Calculated properties

Q: What does r2SCAN+rVV10 give for the Zr3SiO(130) surface (space group Cmcm)?
A: The work function is 3.71 eV.

Q: What does r²SCAN give for the HfSb(210) surface (space group P2_13)?
A: The work function is 4.39 eV.

Q: What does r²SCAN give for the Hf5Hg3(411) surface (space group I4/mcm)?
A: The work function is 4.03 eV.

Task: estimate the r²SCAN result for the (100) surface of Sc2Au2Sn (space group P4/mbm).
Answer: work function 4.38 eV